At the transition-state theory on optB88-vdW//r2SCAN+rVV10 (no better than guessing on published processes) level, the initial uptake of tricarbonyl(trimethylenemethane)ruthenium after the inhibitor butylamine (100 Pa; a layer with a one-molecule gap in each cell wherever it stays) on bare TiN(100) substrate compared with an amorphous Si3N4 substrate exposing 4.3 NH2 and 4.3 NH sites per nm² (precursor at 10 Pa) (remark: r2SCAN+rVV10 missed its lab check on sticking probabilities; first steps on ideal surfaces, not a film's selectivity; one patch of a glass that a learned potential made; the limits are for a further step that takes 1 s or no time; the slab has a lower form; this approach missed its lab check on selectivity; uptake on Si3N4 is rough; uptake on TiN(100) is rough) shows a lower bound on log₁₀(r_TiN(100)/r_Si3N4) at 150 °C of -19.7, a lower bound on log₁₀(r_TiN(100)/r_Si3N4) at 250 °C of -16.4, a lower bound on log₁₀(r_TiN(100)/r_Si3N4) at 350 °C of -13.3, an upper limit of the base-10 logarithm of the uptake rate on TiN(100) relative to Si3N4 at 150 °C of -12.9, an upper limit of the base-10 logarithm of the uptake rate on TiN(100) relative to Si3N4 at 250 °C of -10.9 and an upper limit of the base-10 logarithm of the uptake rate on TiN(100) relative to Si3N4 at 350 °C of -8.8.